r2SCAN with HSE06 band edges run on disilicon dinitride oxide in Cmc2_1, platinum in an interstitial position (Pt_i) (remark: a lower state may be missing) finished: E_ZPL (electron capture, initial charge +1) = 4.10 eV, E_rel (e⁻ capture at q = +1) = 1.54 eV, mean phonon energy E_ph for capture of an electron by the +1 charge state = 58 meV, classical energy barrier to non-radiative electron capture by the defect in charge state +1 = 1.07 eV, emission linewidth at room temperature for electron capture by the +1 charge state = 0.78 eV
r2SCAN-D4//ωB97X-D3(BJ) run on gas-phase ion-pair formation e⁻ + Zr(MeCp)2(OMe) → Zr(MeCp)(OMe)⁺ + MeCp⁻ + e⁻ (remark: not checked against measurements) finished: thermochemical reaction threshold ΔE(0 K) = 8.37 eV
ωB97M-V//ωB97X-D3(BJ) run on the gas-phase addition OsO4 + H2O → OsO3(OH)2 (remark: not checked against measurements) finished: ΔH_rxn at 298 K = 76.4 kJ/mol, reaction Gibbs energy Δ_rG at 100 °C and 1 bar = 126.9 kJ/mol, reaction Gibbs energy Δ_rG at 200 °C and 1 bar = 140.7 kJ/mol, reaction Gibbs energy Δ_rG at 300 °C and 1 bar = 154.3 kJ/mol, reaction Gibbs energy Δ_rG at 400 °C and 1 bar = 167.8 kJ/mol
r2SCAN-D4//PBE0-D3(BJ) run on gas-phase reaction Cu(iPr-amd) → Cu + iPr-amd, iPr-amd: N,N'-diisopropylacetamidinate (remark: not checked against measurements) finished: enthalpy of reaction at 298 K = 259.9 kJ/mol
r2SCAN+rVV10 run on a 3-atom Ru cluster on W(110), with half a layer of O in threefold hollows (2×1), lowest form found, including any reaction with the surface (remark: it reacts with the surface, and a lower structure may well be missing) finished: d_min(Ru-Ru) in the cluster = 2.67 angstrom, shortest interatomic distance to W in the surface = 2.42 angstrom, cluster charge by Bader (QTAIM) partitioning = -1.25 e, net Hirshfeld spin moment of the cluster = 2.7 μB, binding energy of the cluster to the surface, relative to the free cluster in the same frozen geometry (positive if bound) = 12.72 eV
RPBE ΔSCF on r2SCAN+rVV10 geometries run on uncovered (111) face of CoSi2 with a terminal silicon–cobalt–silicon trilayer, C atom (bonded to 3 H and N; one of 8 alike) of intact adsorbed Sn(NMe2)4, surface coverage 0.91 nm⁻² (remark: its lab check passed, but had no case like this; partly dissociated, with a bond stretched by over 18%; at best metastable, as a reacted form is lower) finished: C 1s BE (vs. E_F, one-point calibration to experiment) = 285.34 eV
rev-vdW-DF2 run on decomposition of surface-bound AlH3 to surface-bound AlH2 and hydrogen adatom on Ru(0001) finished: breaking Al-H bond distance at the TS = 2.51 angstrom, rigid-slab imaginary frequency at the first-order saddle point, given as a positive number = 443 cm⁻¹, net atomic Bader charges summed over the adsorbate in the transition state = 0.63 e, zero-point vibrational energy correction to the forward reaction barrier = -0.07 eV
DFT (r2SCAN) run on S-doped ZnO (P63mc, 6.25% of O sites substituted, 2.6×10²¹ cm⁻³), without spin-orbit coupling, periodic arrangement of neutral dopant atoms, undoped bulk r2SCAN cell dimensions (remark: not checked against measurements) finished: computed forbidden energy gap of the dopant-free host = 1.232 eV, energy separation of filled and empty bands in the doped crystal at the calculated k-points = 1.093 eV
optB88-vdW//rev-vdW-DF2 run on reaction Rh(CH2CHCHCH2)Cp(g) + 9 O2(g) → Rh(s) + 9 CO2(g) + 11/2 H2(g) (remark: this method missed its lab check, putting depositions too far uphill) finished: E_elec(products) − E_elec(reactants) = -36.98 eV, Gibbs free energy change at 200 °C for gaseous reactants and products each at 1 bar = -39.94 eV, Gibbs free energy change at 300 °C for gaseous reactants and products each at 1 bar = -40.41 eV, Gibbs free energy change at 400 °C for gaseous reactants and products each at 1 bar = -40.91 eV
RPBE//r2SCAN+rVV10 run on HF/Ge(100) at a coverage of 3.1 HF per nm², starting from the clean p(2×2) buckled-dimer surface, reaction HF(g) → HF(surface, split or whole), 1.28 nm^2 surface supercell (remark: r2SCAN+rVV10 missed its lab check on metals) finished: mean reaction energy between zero coverage and this coverage = -1.05 eV, avg. reaction energy, initial coverage 1.6 nm⁻², final coverage as stated = -1.05 eV
rev-vdW-DF2 run on P in place of one Si atom 0.4 Å below the Si-terminated ZrSi2(021) surface, axes c < a < b finished: height of P relative to the top atomic plane of the clean surface = -0.49 angstrom, P displacement from the ideal lattice site = 0.08 angstrom, minimum P–Si interatomic distance = 2.44 angstrom, minimum P–Zr interatomic distance = 2.72 angstrom, atoms-in-molecules (AIM) charge of phosphorus = -1.05 e, maximum atomic displacement d_max in the host = 0.07 angstrom
LAK + Landauer transport run on Σ7 (321) symmetric tilt boundary about [-111] in CsCl-type NiAl with sulfur in place of aluminum, solute coverage of 1.09 nm⁻² (remark: the same calculation in r2SCAN missed its lab check on pure metals' clean boundaries; may not be converged) finished: change in specific resistance relative to the clean grain boundary = -0.037 fΩ m², area-specific resistance = 0.753 fΩ m², mean electron reflectance = 44.0 %, conductance per area from the Landauer formula = 0.5838 ×10¹⁵ S/m²
LAK run on O_i in an amorphous-SiO2 stack bounded by Mo(110) electrodes, with 1.8 more O atoms per nm², 3.3 Å into the electrode, measured from interface 1, 8.9×10¹³/cm² (remark: one site in one model; includes a wider rearrangement of the stack; not checked against measurements) finished: formation energy at the metal gate Fermi level, chemical potential from O2 molecules = -1.02 eV
r2SCAN+rVV10 run on SiO2(101) (α-cristobalite, 4.9 single silanols/nm²), reaction O-InMe2* + O → O-InMe(CH2)* + OH (hydrogen abstraction by a radical; following O-H* + InMe3 → O-InMe2* + CH4; the grafted In is bonded to one O and one OH of the surface), slab area 1.63 nm² per cell (remark: no other adsorption site was searched) finished: zero-point energy correction to the adsorption energy before reaction = 0.03 eV
r2SCAN+rVV10//rev-vdW-DF2 run on the reaction AlH3* → AlH2* + H* on Al-terminated γ-TiAl(110) (remark: this method puts whole depositions too far uphill; the slab's lower magnetic state isn't used) finished: ΔE of reaction with adsorbates at infinite separation = -0.47 eV
PBE0-D3(BJ)//ωB97X-D3(BJ) run on gas-phase ion-pair formation e⁻ + InH2(SiMe3) → InH(SiMe3)⁺ + H⁻ + e⁻ (remark: not checked against measurements) finished: thermochemical reaction threshold ΔE(0 K) = 7.92 eV
HSE06 on r2SCAN geometries run on amorphous GaZnO_x (Ga/Zn = 5/1), O atom (bonded to 3 Ga; 3.54 Å from the defect) at an O vacancy holding one H (charge +1; as H on metal; the missing O was bonded to 3 Ga; nearest metals Ga at 1.8 Å, Ga at 2.2 Å, Ga at 2.4 Å, Ga at 3.3 Å and Ga at 3.5 Å) (remark: such values missed their lab check; a learned potential made the glass) finished: oxygen-17 quadrupolar coupling C_Q = 6.12 MHz
harmonic transition-state theory on rev-vdW-DF2 run on reaction Mo((CH3)3CN)2(N(CH3)2)2* → Mo((CH3)3CN)2(N(CH3)2)* + N(CH3)2* on Mo/N-terminated β-Mo2N(001) (remark: this method missed its lab check on barriers; the program warned about an electronic state) finished: log10 of the forward rate coefficient in s⁻¹ at 200 °C = 5.7, log10 of the forward rate coefficient in s⁻¹ at 300 °C = 7.1, log10 of the forward rate coefficient in s⁻¹ at 400 °C = 8.1, log10 of the site-normalized backward rate constant in s⁻¹ at unit coverages, 300 °C = 4.7, common logarithm of the reaction probability per molecule striking the surface from the gas at 300 °C = 0.0
PBE0-D3(BJ) run on gas-phase reaction SiCl3OC(CH3)(CHC(CH3)(O)) → CH3CCC(CH3)O + SiCl3OH (remark: not checked against measurements) finished: enthalpy of reaction at 298 K = 159.5 kJ/mol, reaction entropy at 298 K and 1 bar = 223 J/(mol K)
DFT (r2SCAN) run on V_OH defect (one H inside an O vacancy) in a-In-Ga-Zn-O with In:Ga:Zn = 4:1:1, H attached to In at a distance of 1.78 Å, q = 0, no O closer to H than the one at 2.70 Å (remark: a learned potential made the glass) finished: net charge on H by Bader partitioning = -0.42 e
optB88-vdW//rev-vdW-DF2 run on the reaction cyclo[CH(SiCl2)CHCHCHCH]* → (Cp)* + SiCl2* on Sc/Si-terminated ScSi(010) (axes c < a < b) (remark: not checked against measurements; the program warned about an electronic state) finished: ΔE of reaction with adsorbates at infinite separation = -1.21 eV
PBEsol on r2SCAN geometries run on AlP in F-43m, extrinsic stacking fault on (111) finished: −eΔφ across the fault, going toward the cation face (φ = electrostatic potential) = 0.064 eV
ωB97M-V//PBE0-D3(BJ) run on gas-phase reaction MoF5 → MoF4 + F finished: bond dissociation enthalpy, ΔH_298 = 386.5 kJ/mol, ΔG_r at 298 K and 1 bar = 345 kJ/mol, ΔG_r at 500 K and 1 bar = 317 kJ/mol, ΔG_r at 700 K and 1 bar = 290 kJ/mol
r2SCAN ΔSCF on r2SCAN+rVV10 geometries run on bare NiSi(010), in the setting Pnma, whose b is the shortest axis, surface Ni atom (bonded to 4 Si, and to Mg of the adsorbate; level with the adsorbate-free surface's top heavy atom) beside intact adsorbed MgCp2, coverage 0.89 per nm² (remark: its lab check passed, but had no case like this; the thin slab distorts; the surface is metastable, as it has a lower form; partly dissociated, with a bond stretched by over 18%; at best metastable, as a reacted form is lower) finished: Ni 2p3/2 core-level shift with respect to the substrate line = -0.69 eV, initial-state contribution to the Ni 2p3/2 core-level shift relative to the substrate peak = -0.79 eV, final-state term of ΔE_B(Ni 2p3/2) relative to the substrate peak = 0.10 eV